DFT results

SnGeSiN4 in Pm, neutral N vacancy (site 3 of 8), 28-atom host supercell, chemical potentials taken from the elemental phases by r2SCAN (remark: doubtful: it includes the strain energy of another functional's geometry) -> energy of formation 5.35 eV
Zn3Be2Se2Te3 in Cm, neutral Te antisite on the Se site (next to 4 Be), 30-atom host supercell, chemical potentials taken from the elemental phases by MACE-MPA-0 (machine-learned potential) -> energy of formation 0.39 eV
Ga2Al2PSb3 in Amm2, neutral Ga antisite on the Al site (next to 2 P and 2 Sb), 32-atom host supercell, chemical potentials taken from the elemental phases by PBEsol -> energy of formation 0.20 eV
Ta2HfMgO8 in C2, neutral Mg antisite on the Ta site (site 1 of 2), 24-atom host supercell, chemical potentials taken from the elemental phases by PBE -> energy of formation 8.11 eV
wurtzite MgO in P63mc, neutral Li interstitial, 48-atom cell, O-rich by optB88-vdW (remark: doubtful: it includes the strain energy of another functional's geometry) -> energy of formation 1.71 eV
ordered Hf0.5Ti0.5O2 in C2/m, neutral O vacancy (site 1 of 4), 36-atom host supercell, chemical potentials taken from the elemental phases by MACE-MPA-0 (machine-learned potential) -> energy of formation 5.44 eV
Ba3SrSi8 in R32, neutral Si vacancy (site 1 of 2), 24-atom cell, from the pure elements by PBEsol -> energy of formation 1.10 eV
Heusler TiCo2Sn in Fm-3m, neutral Sn-on-Co antisite, 32-atom cell, from the pure elements by PBEsol -> energy of formation 3.56 eV
calcium fluoride (CaF2) in Fm-3m, neutral Ca vacancy, supercell of 24 atoms, under fluorine-rich conditions by SevenNet-0 (machine-learned potential) -> energy of formation 1.71 eV
WSSe, neutral S antisite on the Se site in a sheet, 36-atom host supercell, chemical potentials taken from the elemental phases by PBEsol -> energy of formation -0.56 eV
ordered W0.5Mo0.5N in P3m1, neutral interstitial C, 36-atom host supercell, chemical potentials taken from the elemental phases by rev-vdW-DF2 (remark: doubtful: it includes the strain energy of another functional's geometry) -> energy of formation 1.14 eV
Al7Cu in C2/m, neutral Cu antisite on the Al site (site 2 of 4), supercell of 24 atoms, under aluminum-rich conditions by PET-OMat-S (machine-learned potential) -> energy of formation 0.09 eV
ordered Hf0.5Ti0.5Te2, neutral Hf vacancy in a sheet, 36-atom host supercell, chemical potentials taken from the elemental phases by rev-vdW-DF2 (remark: doubtful: it includes the strain energy of another functional's geometry) -> energy of formation 3.88 eV
ZnCdSSe in P3m1, neutral Cd vacancy (next to 3 S and 1 Se), 32-atom host supercell, chemical potentials taken from the elemental phases by LDA (remark: doubtful: it includes the strain energy of another functional's geometry) -> energy of formation 3.87 eV
ordered Sn0.125Si0.875 in Pm, neutral Si vacancy (site 5 of 14), supercell of 32 atoms, under tin-rich conditions by PET-OMat-S (machine-learned potential) -> energy of formation 1.82 eV
SnHfO4 in Cmmm, neutral Sn antisite on the Hf site, 24-atom host supercell, chemical potentials taken from the elemental phases by PBEsol (remark: doubtful) -> energy of formation 5.71 eV
Sn2Li7 in Cmmm, neutral Li antisite on the Sn site (next to 13 Li and 1 Sn), supercell of 36 atoms, under tin-rich conditions by PET-OMat-S (machine-learned potential) -> energy of formation 1.94 eV
Ba2SrHf3O9 in P2/m, neutral O vacancy (site 3 of 4), 30-atom cell, from the pure elements by PBE (remark: doubtful: it includes the strain energy of another functional's geometry) -> energy of formation 6.72 eV
VSi2 in P3112, neutral Si vacancy, 27-atom cell, Si-rich by PET-OMat-S (machine-learned potential) -> energy of formation 2.11 eV
Pt2Sn2S7Se in P3m1, neutral Sn vacancy (next to 6 S), 36-atom host supercell, chemical potentials taken from the elemental phases by PBE+D3(BJ) -> energy of formation 5.37 eV
ordered Ge1.5Si1.5N4 in P-6, neutral Si antisite on the Ge site, 28-atom host supercell, chemical potentials taken from the elemental phases by MACE-MPA-0 (machine-learned potential) -> energy of formation -2.40 eV
W3TaSi8 in P4/mmm, neutral interstitial O, 24-atom host supercell, chemical potentials taken from the elemental phases by r2SCAN -> energy of formation 0.79 eV
theta-tantalum nitride, neutral interstitial H, supercell of 36 atoms, under tantalum-rich conditions by r2SCAN -> energy of formation 1.10 eV
TiTa2C3 in Immm, neutral C vacancy (site 2 of 2), 30-atom host supercell, chemical potentials taken from the elemental phases by PBEsol -> energy of formation 0.56 eV
GaInPAs in P3m1, neutral In vacancy (next to 4 As), 32-atom host supercell, chemical potentials taken from the elemental phases by PBE (remark: doubtful: it includes the strain energy of another functional's geometry) -> energy of formation 1.50 eV
SnPb2Se3 in P2/m, neutral Se vacancy (site 4 of 4), 24-atom host supercell, chemical potentials taken from the elemental phases by LDA (remark: doubtful) -> energy of formation 2.24 eV
NiCoHfSi2 in C2/m, neutral Co antisite on the Hf site, 30-atom host supercell, chemical potentials taken from the elemental phases by PBEsol -> energy of formation 3.59 eV
ordered Ge0.875Si0.125 in P3m1, neutral Ge vacancy (site 2 of 7), supercell of 32 atoms, under silicon-rich conditions by PBEsol (remark: doubtful) -> energy of formation 2.15 eV
SnAgLi2 in Fm-3m, neutral Ag vacancy, 32-atom host supercell, chemical potentials taken from the elemental phases by PBEsol+D3(BJ) (remark: doubtful: it includes the strain energy of another functional's geometry) -> energy of formation 0.95 eV
Ti2CN in R-3m, neutral Ti vacancy (next to 6 N), 32-atom cell, from the pure elements by PBEsol -> energy of formation 4.53 eV
ordered Si0.5Ge0.5 in Cm, neutral Si antisite on the Ge site (site 1 of 5), supercell of 30 atoms, under germanium-rich conditions by PET-OMat-S (machine-learned potential) -> energy of formation -0.05 eV
HgTi2C2 in P4mm, neutral C self-interstitial, 40-atom host supercell, chemical potentials taken from the elemental phases by r2SCAN -> energy of formation 1.95 eV